First-principles data

[HSE06 + spin-orbit coupling] substitutional Sn on Si site 1 (2 Ge and 2 Si neighbors) in layer 1 of the a-Ti₀.₃₃(Si,Ge)0.67/Si₀.₅Ge₀.₅ interface (sample 2): E_seg relative to the bulk = -0.12 eV, change in electron Schottky barrier height = -0.049 eV
[r2SCAN] Σ5(310) boundary in molybdenum modeled in a 2-fold cell with B occupying interstice 1 and C occupying interstice 2: segregation energy normalized by the number of defects = -2.65 eV, grain boundary energy per unit area = -0.86 J/m², excess volume = 0.611 angstrom
[PET-MAD (a learned potential)] interfacial Pt hop in Si(110)/SiO₂ (model G, O-Si⁴⁺-O path around site 18, θ(Si-O-Si) = 137° and 153°, strain ε = -0.1%): reaction energy of the hop = 1.34 eV
[CCSD(T) at the basis limit] the insertion of Al(SiH3) into H3Si-GeH3: ΔE‡_ins = 25.57 kJ mol⁻¹, ΔE of reaction = -136.36 kJ mol⁻¹, singlet-to-triplet excitation energy of the inserting species = 142.10 kJ mol⁻¹
[r2SCAN] Σ13(134) boundary of Rh with Si occupying interstitial position 1: segregation energy normalized by the number of defects = -1.50 eV, grain boundary energy per unit area = 0.96 J/m², excess volume = 0.555 angstrom, RA = 0.494 fΩ m²
[HSE06 (VASP, on relaxed structures, arrangements: 3, force limit: 0.15, test path: True)] P migration along the Si¹⁺–O–Si²⁺ path at a rough Si(001)/SiO₂ interface (across 19, Si–O–Si bond angle 146°): Em = 0.56 eV
[r2SCAN (VASP)] O* on Rh_ML/Ir(111) after O₂ exposure (255 L, T = 200 K): differential adsorption energy ΔE_diff of the last O adatoms = -1.69 eV, average oxygen chemisorption energy = -1.87 eV
[r2SCAN (our DFT code, on a learned potential's structure, grain ang: 18, mesh ang: 48, relaxed ang: 10)] Σ11(113) rhodium grain boundary containing an interstitial phosphorus impurity at site 1: segregation energy normalized by the number of defects = -0.91 eV, grain boundary energy per unit area = -0.69 J/m²
[HSE06 + spin-orbit coupling] P_Ge at the a-Ti₀.₃₃(Si,Ge)0.67/Si₀.₅Ge₀.₅ contact (plane 4, site 4, 1 Ge + 3 Si neighbours, sample 2): E_seg relative to the bulk = -0.66 eV, change in electron Schottky barrier height = -0.964 eV
[a tunnelling model on HSE06 + spin-orbit coupling] P for Si in the film (site 24, with 7 Ti and 2 Si as neighbours) at a contact of amorphous Ti0.50Si0.50 on Si, wide sample 6: base-10 logarithm of the contact resistivity in Ω·cm² = -8.99
[HSE06 + spin-orbit coupling] sample 3 of the Si/amorphous Hf₀.₅₀Si₀.₅₀ junction with Si replaced by B at site 1 of the film (neighbour shell of 3 Hf and 2 Si): E_seg relative to the bulk = -0.32 eV, change in electron Schottky barrier height = 0.05 eV
[r2SCAN (VASP, relaxed)] P-for-Si substitution at plane 2, site 1 (4-fold coordinated by Si) in a-Co₀.₅₀Si₀.₅₀-on-Si contact sample 2: E_seg relative to the bulk = -0.84 eV, change in electron Schottky barrier height = -0.320 eV, volume change on adding the dopant = -1.45 Å^3
[r2SCAN (our DFT code, four layers)] oxygen on a monolayer of Os on Ag(111) at -3% strain: O adsorption energy at 1/4 ML coverage = -3.61 eV
[PET-MAD (a learned potential, grain ang: 20, relaxed ang: 15)] O-doped Cu Σ17(530) grain boundary (interstitial site 1): segregation energy normalized by the number of defects = -1.18 eV, excess volume = 0.397 angstrom
[CCSD(T) at the basis limit] H₃Si–GeH₃ bond insertion by AlF: ΔE‡_ins = 127.41 kJ mol⁻¹, ΔE of reaction = -63.23 kJ mol⁻¹, singlet-to-triplet excitation energy of the inserting species = 321.59 kJ mol⁻¹
[r2SCAN] Ga-for-Si substitution at plane 5, site 3 (4-fold coordinated by Si) in wide sample 3 of the a-Ti₀.₅₀Si₀.₅₀-on-Si contact: volume change on adding the dopant = 2.09 Å^3, residual energy E_res after removing the dopant = -0.00026 eV, size of the volume change retained after the dopant is taken out = 0.16 Å^3
[r2SCAN] (202̄1) grain boundary in Ru with interstitial C at site 3: excess volume = 0.286 angstrom, RA = 0.546 fΩ m²
[BEEF-vdW (Quantum ESPRESSO, free layers: 2, k points: 12, layers: 4)] O/Cu(111) at -2% strain: O adsorption energy at 1/4 ML coverage = -1.31 eV, Φ(1/4 ML) − Φ(clean) = 1.11 eV
[r2SCAN (our DFT code, on a learned potential's structure, cutoff ev: 650, mesh ang: 32)] (101̄1) grain boundary in Ru with interstitial O at site 3: segregation energy normalized by the number of defects = -0.49 eV
[CCSD(T) at the basis limit] H₃SiH₂Si–NH₂ bond insertion by GaH: ΔE‡_ins = 59.74 kJ mol⁻¹, ΔE of reaction = -96.02 kJ mol⁻¹
[CCSD(T) (Psi4, basis: cc-pV(T+d)Z)] H₃Si–SiH₂F bond insertion by Al(CH₃): ΔE‡_ins = 64.32 kJ mol⁻¹
[PET-MAD (a learned potential)] Si¹⁺–Si³⁺–O diffusion pathway for boron in Si(001)/SiO₂ interface model A (entry 6, d_Si–Si = 2.38 Å, θ_Si–O–Si = 134°) in the +1 charge state: Em = 1.81 eV
[r2SCAN (VASP)] oxygen on a monolayer of Ta on Ir on Ta(110) at -2% strain: O adsorption energy at 1/4 ML coverage = -5.26 eV, adsorption energy of oxygen on increasing the coverage from 1/4 to 1/2 ML = -4.94 eV, adsorption energy of oxygen on increasing the coverage from 1/2 to 1 ML = -4.29 eV
[BEEF-vdW (VASP, free layers: 2, k points: 12, layers: 4)] O/Pd(111) at +2% strain: O adsorption energy at 1/4 ML coverage = -1.28 eV, perpendicular O vibrational frequency at 1/4 ML = 403 1/cm